Computed values

Within TASK, oxygen vacancy (V_O) close to the interface between amorphous La₂O₃ and amorphous SiO₂ (at a depth of 4.0 Å in amorphous La₂O₃ from interface 2, 4-fold coordinated by La) (remark: one site in one model; the defect moves or rebonds away from this site; not converged with the cell's size; a lower structure may be missing; the same calculation in HSE06 missed its lab check) is found to have a (+2/0) charge transition level above the a-La₂O₃ VBM of 3.80 eV. oxygen vacancy (V_O) close to the interface between amorphous La₂O₃ and amorphous HfO₂ (at a depth of 2.3 Å in amorphous La₂O₃ from interface 1, 4-fold coordinated by La) was studied in r2SCAN meta-GGA (remark: one site in one model; a metastable level in HSE06; the glass itself may hold the carrier; includes a wider rearrangement of the stack; a lower structure may be missing; the same calculation in HSE06 missed its lab check), where its (+2/+1) charge transition level above the a-La₂O₃ VBM equals 3.10 eV.